First-principles data

When a C atom (bonded to H, 2 C and Hf; one of 10 alike) of intact adsorbed HfCp2Cl2 on hydroxylated m-HfO2(-111) slab with 2.3 singly coordinated and 2.3 bridge-bonded OH groups per nm² of surface (adsorbate coverage of 0.76 per nm²) is calculated with HSE06 ΔSCF on r2SCAN+rVV10 geometries (remark: not checked against measurements), the core-level C 1s binding-energy shift (relative to C bonded to H, 2 C and Hf in gaseous HfCp2Cl2) is -0.91 eV.
We ran PBEsol ΔSCF on r2SCAN+rVV10 geometries on a C atom (in C2H7NSi; bonded to 3 H and N; one of 2 alike) of the adsorbed product of the step O-SiH(NMe2)2* + H → O-SiH(NMe2)* + HNMe2 (earlier: SiH(NMe2)3 binds at O-H and loses NMe2 as HNMe2) on (101) face of alpha-cristobalite SiO2 carrying 4.9 hydroxyls per square nanometre as single silanols (adsorbate coverage of 0.61 per nm²) (remark: not checked against measurements; the product may have lower forms) and found that its C 1s BE shift relative to C coordinated to 3 H and one N in tris(dimethylamino)silane (TDMAS) vapor is 0.19 eV.
We ran PBEsol ΔSCF on r2SCAN+rVV10 geometries on a C atom (bonded to 3 H and Si; one of 3 alike) of intact adsorbed SiMe3(NMe2) on bare Ge(100), with buckled dimers (p(2×2)) (coverage 0.78 per nm²) (remark: not checked against measurements) and found that its C 1s CLS (reference: C bonded to 3 H and 1 Si in gaseous TMSDMA) is -0.27 eV.